First-principles data

Task: estimate the rev-vdW-DF2 result for a 2-atom platinum cluster supported on the bare (101̄0) surface of wurtzite ZnO (most stable structure located, not reacted with the substrate) (remark: the same calculation in r2SCAN+rVV10 missed its lab check).
Answer: Eb/n relative to isolated adatoms (positive = attractive) 0.52 eV, energy cost of splitting off one atom as an isolated adatom 1.04 eV and energy per atom relative to the bulk metal 2.37 eV

Q: What does HSE06 on r2SCAN geometries give for an O atom (bonded to 2 Ga and 1 Zn; 2.36 Å from the defect) at an O vacancy (charge +2; the missing O was bonded to 3 Ga and 1 Zn; nearest metals Ga at 1.9 Å, Zn at 2.4 Å, Ga at 2.4 Å, Ga at 2.5 Å and Ga at 3.2 Å) in amorphous Ga-Zn mixed oxide with a molar Ga-to-Zn ratio of 5:1 (remark: such values missed their lab check; a learned potential made the glass)?
A: The C_Q (e²qQ/h) of ¹⁷O is 5.26 MHz.

Task: estimate the PBEsol + Boltzmann transport with a constant mean free path result for IrGe (Pnma) (after r2SCAN structural relaxation, unit cell with b < a < c) (remark: the same calculation in r2SCAN missed its lab check; so anisotropic that a polycrystal's value can lie far from the mean).
Answer: weak-field ordinary Hall coefficient at 295 K with the magnetic field along the a axis 1.36 ×10⁻¹⁰ m³/C, ordinary Hall coefficient R0 at 295 K in a weak field parallel to b (negative for electron-like carriers) 0.863 ×10⁻¹⁰ m³/C, 295 K low-field ordinary Hall coefficient (B along c, electrons negative, holes positive) 2.11 ×10⁻¹⁰ m³/C and direction-averaged ordinary low-field Hall coefficient RH at 295 K (negative for electrons) 1.45 ×10⁻¹⁰ m³/C

Task: estimate the rev-vdW-DF2 result for the reaction Ni(CH2CHCH2)2(g) → Ni(s) + 3 C2H2(g) + 2 H2(g) (remark: this method missed its lab check, putting depositions too far uphill).
Answer: ΔE_rxn (electronic) 6.20 eV, free energy change of the reaction at 200 °C, 1 bar of each gas 2.86 eV, free energy change of the reaction at 300 °C, 1 bar of each gas 2.29 eV and free energy change of the reaction at 400 °C, 1 bar of each gas 1.71 eV